crystal	space group	functional	formation energy [eV/atom]
monoclinic CsSrVI₆	C2	r2SCAN+U+rVV10	-1.24
Y5Mg4	P63/mcm	r2SCAN	0.00
monoclinic YZn₂Al₃	C2/m	r2SCAN	-0.28
tetragonal Ni₂As	P4/nmm	r2SCAN	-0.21
hexagonal Sr₅(PO₄)₃(OH)	P6₃	r2SCAN	-3.05
NaMgPdCl6	C2/c	r2SCAN	-1.43
hexagonal LaPd₆Sn₄	P-6m2	r2SCAN	-0.67
orthorhombic V₂FePd₆	Fmmm	r2SCAN	-0.27
trigonal YbTiSbO₆	P312	r2SCAN	-2.70
monoclinic Cm₄Po₃S₄	C2/m	r2SCAN+rVV10	-1.78
tetragonal SrLaPd₄Ge₄	P4/mmm	r2SCAN	-0.80
C8H14O10S2	P21	r2SCAN+rVV10	-0.62